We ran ωB97M-V/SMD//B3LYP-D4 on the Ge-Cl cleavage step Ge(OH)3-Cl + HF + H3O⁺ in water (3 additional explicit water molecules, 1 M preassociated etchant, associative pathway) (remark: this method missed its lab check) and found that its Gibbs free energy of the reactant complex relative to the separated reactants at 25 °C is 24.1 kJ mol⁻¹.
We ran RPBE//r2SCAN+rVV10 on the removal of one surface atom as LaCl3(g) on initially bare hexagonal La2O3(0001), after replacing 1.7 O per nm² by 2 Cl each (1.20 nm² cell) (remark: not checked against measurements; an upper bound) and found that its energy cost of removal at the easiest site found, with any ligands abstracted from the surface is 4.24 eV.
When dissolved Mg in TaN (space group P-62m) (rich limits set by the pure elements or spontaneous vacancies, ignoring other compounds) is calculated with RPBE on r2SCAN geometries (remark: not checked against measurements; may not be converged with the cell's size; this route is in doubt), the equilibrium activation energy for diffusion by the interstitial mechanism, relative to its most stable site (Ta-rich limit) is 9.83 eV and the equilibrium activation energy for diffusion by the interstitial mechanism, relative to its most stable site (N-rich limit) is 11.80 eV.
We ran DD-r2SCAN on a complex of a carbon atom occupying a silicon lattice site and a germanium atom occupying a silicon lattice site (CSi–GeSi) in β-silicon nitride (space group P6_3/m, no. 176) (M_tot = 0 μ_B at q = -2, M_tot = 1 μ_B at q = -3, metastable state at q = -2) (remark: one charge is never the lowest (negative U); one vibration describes it poorly; such values missed their lab check) and found that its Huang–Rhys factor S for relaxation in charge state -2 from the geometry of charge state -3 is 26, its 1D effective phonon energy ħΩ, charge -2, -2/-3 CCD is 59 meV, its 1D effective phonon energy ħΩ, charge -3, -2/-3 CCD is 54 meV and its 0 K emission peak width (FWHM) for capture of a VBM hole by the -3 charge state is 0.41 eV.
When the 36 In atoms in non-crystalline In-Ga oxide of metal composition In:Ga = 1:1 (pristine, quenched model 6) is calculated with r2SCAN with semicore states (remark: such values missed their lab check, which had only other elements; a learned potential made the glass), the avg. ¹¹⁵In QCC magnitude (C_Q, all sites) is 236 MHz, the average absolute nuclear quadrupole coupling constant (C_Q) of ¹¹⁵In for the 19 sites with 5-fold oxygen coordination is 245 MHz and the average absolute nuclear quadrupole coupling constant (C_Q) of ¹¹⁵In for the 15 sites with 6-fold oxygen coordination is 218 MHz.
When Nb in place of one Al atom in the top plane of the Al-terminated NiAl(100) surface is calculated with r2SCAN+rVV10 on rescaled rev-vdW-DF2 geometries (remark: the same calculation in rev-vdW-DF2 missed its lab check on pure metals; the clean slab may be magnetic), the formation energy of substitutional Nb on the Al site (referenced to the elemental solids) is 1.26 eV.
We ran rev-vdW-DF2//r2SCAN+rVV10 on the reaction Zr* + 4 F* + 4 H2(g) → Zr vacancy + ZrH4(g) + 4 HF(g) at a top Zr atom (originally bonded to 6 F) on amorphous ZrF4 (surface area of 1.39 nm² per cell) (remark: r2SCAN+rVV10 missed its lab check on which materials etch; one site of one small amorphous model) and found that its overall energy of reaction per atom etched is 11.95 eV.
When an O atom (bonded to 2 Ga and 1 Zn at 1.87 to 1.92 Å) in a-In–Ga–Zn–O with cation ratio In:Ga:Zn = 1:4:1 (pristine, quenched model 6) is calculated with r2SCAN with semicore states (remark: such values missed their lab check; a learned potential made the glass), the nuclear quadrupole coupling constant C_Q of ¹⁷O is 6.37 MHz.
We ran r2SCAN+rVV10 on rev-vdW-DF2 geometries on an ordered monolayer of the carboxylic acid C12H25NO2 (R-COOH → RCOO* + ½ H2, R = 11-aminoundecyl) on bare Mo(110) surface (remark: this kind of calculation missed its lab check; at one density or more, a carboxylate has bent over, and binds through its carbon too) and found that its SAM packing density with the lowest energy per adsorbate (3.58 vs 4.09 vs 4.77) is 3.58 molecules/nm².
We ran HSE06 on a Si dangling bond (backed by three O) with added SH near the interface of nitrided SiO2 on Si(001) (5.9 Å deep in a-SiO2, measured from interface 1) (remark: one site in one model; the site was built around H, so may be tight; a lower structure may be missing; not checked against measurements) and found that its SH-radical binding energy (bound if >0), q = 0 before and after binding is 2.30 eV, its binding energy (positive if bound) relative to a free SH radical, Fermi level at the VBM of Si is 2.12 eV, its binding energy relative to an isolated SH radical (positive if bound), E_F at the middle of the Si gap is 2.30 eV and its passivation energy relative to a free SH radical (positive for binding), E_F at the conduction-band edge of Si is 2.30 eV.
We ran optB88-vdW on rev-vdW-DF2 geometries on an ordered monolayer of the amine C4H11N (R-NH2 → RNH2*, R = butyl) on clean RuO2(110) surface (5.1 × 10¹⁴ molecules/cm², 2 per cell) (remark: this kind of calculation missed its lab check; r2SCAN+rVV10's magnetism here may be an artefact; such changes were mostly too negative; noisy by about 0.05 eV; without spin, though the layer may be magnetic) and found that its overlayer-induced change in work function ΔW is -2.83 eV.
When gaseous ZnCl(iPr-amd) (name: chloro(N,N'-diisopropylacetamidinato)zinc) is calculated with G0W0@ωB97X-D3(BJ)//ωB97X-D3(BJ) (remark: not checked against measurements), the binding energy of occupied level 8, counted from the highest, with levels of like energy grouped is 12.3 eV, the binding energy of occupied level 9, counted from the highest, with levels of like energy grouped is 12.7 eV, the binding energy of occupied level 10, counted from the highest, with levels of like energy grouped is 12.8 eV, the binding energy of occupied level 11, counted from the highest, with levels of like energy grouped is 13.1 eV, the binding energy of occupied level 12, counted from the highest, with levels of like energy grouped is 13.8 eV and the binding energy of occupied level 13, counted from the highest, with levels of like energy grouped is 14.4 eV.
When a surface W atom (bonded to H, O and 10 W; 1.1 Å below the adsorbate-free surface's top heavy atom) beside the adsorbed product of the step N2H4 → NHNH2* + H* (N2H4 dissociates at a bond to H) on W(110)-(2×1)-O (θ = 1/2, 3-fold hollow sites) (areal coverage of 0.88 per square nanometer) is calculated with r2SCAN on r2SCAN+rVV10 geometries (remark: the product may have lower forms), the net Bader charge of the tungsten atom in the ground state is 0.56 e and the Bader charge of W with the core hole (hole charge included) is 0.01 e.
When a Ge atom (in C8H24GeO2SbSi2; bonded to 2 O and Sb, and to O of the surface) of the adsorbed product of the step O-Ge(OMe)3* + Sb(SiMe3)3 → O-Ge(OMe)2(Sb(SiMe3)2)* + SiMe3(OMe) (earlier: Ge(OMe)4 binds at O-H and loses OMe as MeOH) on α-cristobalite SiO2(101) with 4.9 single silanols per nm² (coverage 0.61 per nm²) is calculated with HSE06 ΔSCF on r2SCAN+rVV10 geometries (remark: its lab check passed, but had no case like this; a 3p hole stands in for the 3d one; the product may have lower forms; less sure, as electrons probably drifted into a level that the hole pulls down), the Ge 3d5/2 core-level binding energy (CLBE, from the surface's pre-adsorption vacuum level, aligned to one measured peak) is 37.10 eV.
When a complex of nitrogen at a substitutional site and oxygen at a substitutional site (NC–OC) in cubic diamond (carbon) (charge 0, spin 1/2, about Cs symmetry, nucleus: N with 3 C at 1.44 to 1.46 Å, part of the defect, 2.98 Å from the atom with the most spin) is calculated with r2SCAN on HSE06 geometries, the quadrupolar coupling constant C_Q for nitrogen-14 is -8.11 MHz and the Voronoi spin population of the atom is 0.006 electrons.
We ran r2SCAN+rVV10 on the etch step (*O)SiF3 + HF(g) → *OH + SiF4(g) (HF breaking the last Si-O back bond, with a neighbouring group of the surface as the proton's relay; once the site has reacted with 2 HF; the site also has a dative bond to *NH2) on a-Si2N2O with coverages of 1.7 nm⁻² for NH2, 3.4 nm⁻² for OH and 3.4 nm⁻² for NH (at the Si (initially F 1.64/1.64/1.67 Å, N 1.74 Å, O 1.77 Å) where the 1.77 Å bond breaks, 1.18 nm² cell area) (remark: one patch of a glass that a learned potential made; one site of one small amorphous model; the reference surface relaxed to a lower form; the surface is metastable, as it has a lower form) and found that its ZPE correction to the reactant adsorption energy is 0.07 eV.
When chd* → cyclo[CH2CHCHCHCHCH]* + H* on the (0001) facet of Ru precovered with 5.9 CH3 per square nanometre (1.02 nm² cell, chd: 1,3-cyclohexadiene) is calculated with optB88-vdW//rev-vdW-DF2 (remark: the same calculation in rev-vdW-DF2 missed its lab check on clean surfaces' barriers), the activation barrier relative to the adsorbed reactant is 0.36 eV and the transition-state energy relative to that on the clean surface, both referenced to the gas phase is 1.20 eV.
We ran rev-vdW-DF2 on the band of the Hf-Cl stretch of Cl bonded to Hf (2 modes per cell) at the reacting site after the step O-HfCl3* + H2O → O-HfCl2(OH)* + HCl (earlier: HfCl4 binds at O-H and loses Cl as HCl) on hydroxylated monoclinic HfO2(-111), with 2.3 terminal OH and 2.3 bridging OH per nm² (1.3 nm² cell) (remark: such values missed their lab check in r2SCAN+rVV10; the product may have lower forms; less sure, as it couples to atoms that were held) and found that its intensity-weighted band center in the harmonic approximation is 347 cm^-1.
When ZrO2 (T phase, P42/nmc symmetry) (epitaxially strained to the (101) plane of the polar phase at +3% biaxial strain, in its own lowest-energy orientation) is calculated with PBEsol (remark: not checked against measurements; the tetragonal cell is distorted, and is tetragonal only on average), the computed VBM–CBM gap is 4.0 eV.
We ran r2SCAN+rVV10 on the reaction Si-O + HF → Si-F + H-O of one molecule with one Si-O bond in a-Na2Si2O5 (single site picked for low TS energy, d(Si–O) = 1.57 Å, attacked Si coordination 4 O, leaving O coordination 1 Si + 3 Na, angles to the bond at that O = 99°, 101°, 116°) (remark: this method missed its lab check on reaction energies; a learned potential made the glass; other bonds change too; the search is unsure in glasses with a metal; the molecule falls apart with no barrier; the attacked bond doesn't fully break) and found that its energy of the product minus that of the free molecule plus the empty glass is -1.00 eV.
We ran RPBE on r2SCAN geometries on a tungsten atom occupying an osmium lattice site (WOs) in cubic OsAl (space group Pm-3m, no. 221) (remark: not checked against measurements; may not be converged with the cell's size) and found that its solution energy of W relative to bulk W and bulk Os is 1.06 eV.
We ran rev-vdW-DF2//r2SCAN+rVV10 on the reaction Si2Cl6(g) + H* → SiCl3* + SiHCl3(g) (exchange with a surface group; the two bonds swap partners) at a surface Ge atom on H-covered Ge(110) (1.36 nm² cell) (remark: not checked against measurements) and found that its ΔE‡ (from the adsorbed state) is 2.13 eV, its TS energy vs. separated reactants is 1.78 eV, its activation energy of the reverse reaction starting from the adsorbed products is 2.46 eV and its overall barrier height, largest energy difference between any state and a later, higher one, counting desorption is 2.13 eV.
When a complex of an arsenic atom occupying a nitrogen lattice site and a hydrogen interstitial defect (As_N–H_i) in wurtzite gallium nitride (Q = 0, S = 1/2, point group ~Cs) is calculated with DD-PBE0 on HSE06 geometries (remark: this charge is never the stable one), the sum of As atomic spin populations is 0.01 electrons, the sum of Ga atomic spin populations is 0.33 electrons, the sum of H atomic spin populations is 0.23 electrons and the sum of N atomic spin populations is 0.43 electrons.
We ran HSE06 on an osmium atom occupying a zinc lattice site (OsZn) in wurtzite zinc oxide (space group P6_3mc, no. 186) (charge +1, spin 3/2, about Cs symmetry, nucleus: O with 3 Zn at 2.00 to 2.03 Å and 1 Os at 2.09 Å, 2.09 Å from the atom with the most spin) (remark: the ground state is unsure) and found that its Fermi contact hyperfine coupling a_iso of ¹⁷O is 0.14 MHz, its anisotropic ¹⁷O hyperfine coupling constant b (A∥ = a + 2b) is -2.50 MHz, its ¹⁷O quadrupole coupling constant is -3.01 MHz, its asymmetry parameter of the electric-field-gradient (EFG) tensor is 0.72, its Voronoi spin population of the atom is 0.048 electrons and its N_p↑ − N_p↓ in the atom's PAW sphere is 0.014 electrons.